First-principles data

Q: What does rev-vdW-DF2 give for the CHNH* → CNH* + H* step on a η2-CuAl(001) slab with Al/Cu termination, Miller indices referred to axes b < c < a?
A: The breaking C-H bond distance at the TS is 1.79 angstrom, the modulus of the imaginary harmonic frequency of the transition structure on a rigid slab is 647 cm^-1, the net charge on the adsorbate at the saddle point (Bader partitioning) is -1.85 e and the ΔZPE‡ (forward) is -0.18 eV.